First-principles data

CoAg [R-3m], (11-20) surface, 5.3 Å film by PBEsol → E_surf 1.4 J/m2
ordered Sn0.5Ge0.5O2 [Cmmm, orthorhombic], (010) surface plane, 13.1 Å thin film by PET-OMat-S (machine-learned potential) → E_surf 0.9 J/m2
hcp rhenium, (11-20) surface plane, 6.9 Å thin film by LDA (remark: doubtful: it includes the strain energy of another functional's geometry) → E_surf 3.8 J/m2
ordered Ga0.5Al0.5Sb [R3m, rhombohedral], (11-20) surface plane, 8.7 Å thin film by PBEsol → E_surf 0.6 J/m2
ordered AlP0.5As0.25Sb0.25 [R3m, rhombohedral], (11-20) surface plane, 4.1 Å thin film by r²SCAN → E_surf 0.6 J/m2
CoCu [P-6m2, hexagonal], (11-20) surface plane, 6.1 Å thin film by PBE (remark: doubtful: it includes the strain energy of another functional's geometry) → E_surf 2.4 J/m2
bcc indium, (001) surface plane, 17.2 Å thin film by PBEsol (remark: doubtful: it includes the strain energy of another functional's geometry) → E_surf 0.5 J/m2; vs experiment: In (I4/mmm): mean surface energy = 0.674 J/m² (high temperature, near melting point)
cubic sodium bismuthide, (110) surface plane, 10.7 Å thin film by PBE (remark: doubtful: it includes the strain energy of another functional's geometry) → E_surf 0.4 J/m2